| compound | space group | method | result |
|---|---|---|---|
| Zr2TiNi3PdAs4 | Pm, No. 6 | r²SCAN | EFG tensor eigenvalue Vzz for Ti -3.65 ×10²¹ V/m²; Ti-site field-gradient asymmetry parameter 0.83; magnitude of e²qQ/h at the Ti site 21.8 MHz; frequency of the uppermost Ti NQR line 4.33 MHz |
| LaHf4N6 | Cmcm, No. 63 | r²SCAN | formation energy per atom -1.92 eV/atom |
| PtSbP | P213 | r²SCAN | G 94.2 GPa; E 233 GPa; negative ratio of transverse to axial strain 0.24; theoretical density 10.1 g/cm^3; hydrostatic bulk modulus 147 GPa; universal anisotropy index A^U 0.30 |
| Na2Mn(SO4)2·2H2O | P21/c, No. 14 | r2SCAN+U | valence-band separation Ev1 − Ev2 within the VBM spin channel 0.00 eV |